First-principles data

| Crystal | Space group | Case | Theory | Remark | Result |
|---|---|---|---|---|---|
| organosilica glass (SiCOH) with equimolar CH3 and Si (model composition Si22C22O33H66) | - | reaction Si-O + HF → Si-F + H-O of one molecule with one Si-O bond, at one 1.63 Å bond picked as typical, with the attacked Si bonded to 3 O and 1 C, and the leaving O to 2 Si at an angle of 148° to the bond | PBE0-D3(BJ) on r2SCAN+rVV10 geometries | the same calculation in r2SCAN+rVV10 missed its lab check on reaction energies; the glass is a bond-switching model | energy of reaction from the separated gas molecule and glass, negative when energetically favored -0.21 eV |
| gas-phase dissociative ionization e⁻ + BH2(OiPr) → BH(OiPr) + H⁺ + 2 e⁻ | - | - | B2GP-PLYP-D3(BJ)//ωB97X-D3(BJ) | not checked against measurements | 0 K thermochemical limit for the reaction 17.93 eV |
| the reaction Rh(C2H4)2(Cp)* → Rh(C2H4)2* + (Cp)* on Rh(111) precovered with 12.7 H per nm² | - | 1.57 nm² cell | rev-vdW-DF2 | DFT didn't follow the whole path; the saddle is mainly another motion than the bond's breaking | d(Rh–C) at the transition state for the bond being cleaved 2.28 angstrom; TS imaginary mode frequency with a frozen slab (absolute value) 91 1/cm; Bader charge on the adsorbate in the transition state (net) 0.12 e; change in forward activation energy on including zero-point energy -0.08 eV |
| amorphous In-Ga-Zn oxide (In:Ga:Zn = 3:1:1) | - | O atom (bonded to 4 In at 2.12 to 2.37 Å), defect-free, quenched sample 1 | LAK on r2SCAN geometries | such values missed their lab check; a learned potential made the glass | ¹⁷O quadrupolar coupling constant C_Q -2.62 MHz |
| gas-phase electron-impact dissociative ionization Al(GeH3)Cl2 + e⁻ → Cl⁺ + Al(GeH3)Cl + 2e⁻ | - | - | CCSD(T)//ωB97X-D3(BJ) | not checked against measurements | 0 K thermochemical limit for the reaction 17.90 eV |
| Ni–OAc bond cleavage in gas-phase Ni(OAc) | - | - | r2SCAN-D4//ωB97X-D3(BJ) | not checked against measurements; an electronic state is unsure | energy required to break the bond at T = 0 K 3.70 eV |
| Lu,Nb-codoped polar orthorhombic HfO2 (Pca2₁) with 12.5% Lu and 12.5% Nb on the cation sites | - | stress-free, one quasi-random Hf24Lu4Nb4O64 cell | HSE06 | not checked against measurements | calculated bandgap energy (counting any defect levels) 4.66 eV |
| amorphous indium gallium zinc oxide with an atomic ratio of In:Ga:Zn = 1:3:2 | - | In atom (with a share of the trapped electrons; neighbours O at 2.23, 2.37, 2.50 and 2.50 Å; nearest metal Zn at 2.98 Å; 2.7 Å from the defect) at interstitial H (charge -1; as a hydroxyl; nearest metals Zn at 2.5 Å, In at 2.7 Å, Ga at 2.8 Å, In at 2.8 Å and In at 3.0 Å) | HSE06 ΔSCF on r2SCAN geometries | not checked against measurements; a learned potential made the glass; metals trap two of the electrons, and in HSE06 such forms are almost never as stable as charge +1; includes a lasting rearrangement of the glass; without the cell's charged background, about 0.2 eV higher per unit of positive charge | In 3d binding energy relative to the average for indium in the defect-free film -0.29 eV |
| amorphous In-Zn-O with In:Zn = 1:3 | - | O atom (bonded to 1 In and 3 Zn at 1.97 to 2.16 Å) (the lower in coupling of 2 such), defect-free, quenched sample 3 | r2SCAN with semicore states | such values missed their lab check; a learned potential made the glass | ¹⁷O quadrupolar coupling constant C_Q -2.39 MHz |
| reaction of CuCl with Si2Cl6 to form Cu(SiCl3) and SiCl4 in the gas phase | - | - | transition-state theory with Eckart tunneling on r2SCAN-D4//ωB97X-D3(BJ) | not checked against measurements; overstated, as the saddle lies below the reactants | common logarithm of the high-pressure limiting rate coefficient in cm³ molecule⁻¹ s⁻¹ at 100 °C -9.6; common logarithm of the high-pressure limiting rate coefficient in cm³ molecule⁻¹ s⁻¹ at 200 °C -9.5; common logarithm of the high-pressure limiting rate coefficient in cm³ molecule⁻¹ s⁻¹ at 300 °C -9.6; common logarithm of the high-pressure limiting rate coefficient in cm³ molecule⁻¹ s⁻¹ at 400 °C -9.8 |
| O vacancy in the vicinity of the a-InGaZnO4/a-HfO2 interface | - | 0.8 Å into the amorphous HfO2 from interface 1, at a site bonded to 1 Ga + 2 Hf + 1 Zn | HSE06 | one site in one model; one charge is only metastable; a nearby site is lower; a lower state of another sort isn't counted; includes a wider rearrangement of the stack; not converged with the cell's size; a lower structure may be missing; this method missed its lab check; includes rebonding | mass-weighted atomic displacement on charge capture or emission, ΔQ (+2/0) 29.7 amu^½ Å |
| gaseous MoF6 | - | 10 Pa in 100 Pa of N2 | unimolecular rate theory on r2SCAN-D4//PBE0-D3(BJ) | the same calculation in ωB97M-V missed its lab check on main-group rates | log10 of the upper limit to the total single-step unimolecular decomposition rate in s⁻¹ at 100 °C -38.0; log10 of the upper limit to the total single-step unimolecular decomposition rate in s⁻¹ at 200 °C -26.0; log10 of the upper limit to the total single-step unimolecular decomposition rate in s⁻¹ at 300 °C -18.2; log10 of the upper limit to the total single-step unimolecular decomposition rate in s⁻¹ at 400 °C -12.8; temperature at which the upper bound on the total single-step unimolecular decomposition rate constant reaches 0.01 s⁻¹ 790 °C |
| Ir(111) with a quarter monolayer of O adsorbed at fcc hollows in a (2×2) pattern | - | C atom (in CO; bonded to O, and to 3 Ir of the surface) of reacted Mo(CO)6 (split into C5MoO5 (on Ir and O) and CO (on Ir)), coverage 0.98 per nm² | PBEsol ΔSCF on r2SCAN+rVV10 geometries | its lab check passed, but had no case like this; other products may be lower | C 1s BE (vs. EF, one-point calibration to experiment) 285.64 eV |
| Hf(MeCp)2Me(OMe) adsorbed on α-cristobalite SiO2(101) with 4.9 single silanols per nm² | - | coverage 0.61 per nm², intact | r2SCAN+rVV10 | - | adsorbate net charge from Bader analysis 0.07 e; adsorption-induced change in vacuum level, ΔE_vac -0.44 eV |
| hexagonal InP | P6_3mc | γ-line for a rigid shift of 1/3[-1-123] on the (11-22) plane, between atomic planes 1.33 Å apart | r²SCAN | not checked against measurements | γ_usf with in-plane atomic positions held fixed and relaxation along the plane normal 1602 mJ/m²; normalised shear displacement at the peak of the γ-line, out-of-plane relaxation only 0.75; theoretical shear strength from the maximum slope of the γ-surface slip path, with relaxation only perpendicular to the slip plane 13.94 GPa |
| dissociative electron capture by gaseous FeI(CO)2 to give Fe(CO)2⁻ and atomic iodine | - | - | ωB97M-V//ωB97X-D3(BJ) | not checked against measurements; a ground state's spin is unsure; spin-contaminated | 0 K thermochemical limit for the reaction 2.16 eV |